slab model of the orthorhombic Pca21 ZrO₂ (011) surface (free-standing, 4 cation layers), bare slab, polar direction along c, face labels follow the polarization of the bulk-truncated structure by one-shot HSE06 on r2SCAN+rVV10 orbitals and geometries (remark: not checked against measurements) => parent-crystal ΔE vs. bulk monoclinic (P21/c) 62.4 meV per cation
slab model of the orthorhombic Pca21 HfO₂ (011) surface (free-standing, 8 cation layers), polar axis [001], positive face: F⁻ added, negative face: O → F, 2 each per 37 Å² by LDA on r2SCAN+rVV10 geometries (remark: not checked against measurements) => parent-crystal ΔE vs. bulk monoclinic (P21/c) 48.6 meV per cation
a free-standing (001) film of 2 cation layers cut from tetragonal (P42/nmc) Hf0.5Zr0.5O2, indexed on a 3.6 × 3.6 × 5.2 Å cell, Hf and Zr in alternate planes, bare, held to its symmetry by one-shot HSE06 on r2SCAN+rVV10 orbitals and geometries (remark: not checked against measurements) => parent-crystal ΔE vs. bulk monoclinic (P21/c) 125.5 meV per cation